Calculated properties

crystal & case & theory & remark & result \\
\hline
antipolar Pbca-Hf$_{0.5}$Zr$_{0.5}$O$_{2}$ with 3.12% of the host cations replaced by barium and 1.56% of the oxygen sites left vacant to compensate & in-plane lattice fixed to the polar phase's (001) plane at -3% biaxial strain, most stable orientation of this phase, one Zr$_{16}$Hf$_{15}$BaO$_{63}$ special quasirandom structure & HSE06 on r2SCAN+rVV10 geometries & not checked against measurements & calculated band gap (counting any defect levels) 5.54 eV \\
beryllium- and hafnium-codoped wurtzite GaN, with 4.17% and 4.17% of cation sites occupied, respectively & zero external stress, single Ga$_{44}$Be$_{2}$Hf$_{2}$N$_{48}$ SQS cell, lowest-lying free (unconstrained) switching path found, 48-f.u. cell & HSE06 on r2SCAN+rVV10 geometries & - & calculated band gap (at the transition state) 3.12 eV \\